Hg dopant in Al18Ga18N36; HSE06 with charge correction, and PBE+U band edges corrected to HSE06; trap energy ET − EV: 1.160 eV
CsNb2S4 (P-6m2); r2SCAN meta-GGA (remark: the magnetic order is undecided); net magnetic moment μ: 0.0 μB/atom
CuAlTeSe (I212121); HSE06 hybrid DFT; calculated minimum direct energy gap: 1.84 eV
Mg2O12Pb5 (C2/m); r2SCAN+rVV10; formation enthalpy: -1.3 eV/atom
SmPdCu4 (R3m); r2SCAN meta-GGA (remark: 4f levels left out); calculated VBM–CBM gap: 0.0 eV
Cl6ErSc (R-3), (01-12) surface plane; r2SCAN+rVV10; adsorption energy of CO calculated with this run's functional: -0.74 eV
solid solution of 5 mol% SnO2 in GeO2, In-doped at a level of 10^18.6 cm⁻³, grown under hydrogen (10^−1 bar, 800 °C, anion share 0) and thermally annealed at 750 °C; VASP (PBEsol with hybrid band edges) (remark: hydrogen from H2 or its compound with the anion, whichever gives it the lower chemical potential); electronic chemical potential μe at T = 300 K: 0.415 eV; acceptor level EA: 0.118 eV; common logarithm of the compensating charge per cubic centimetre: 18.48; log10 of the solubility limit in cm⁻³: 13.39; dopant supersaturation: 1.51 eV
Al3Ga2Ge3Te4 (R-3m); r2SCAN+rVV10; exfoliation energy per unit area: 16.8 meV/Å^2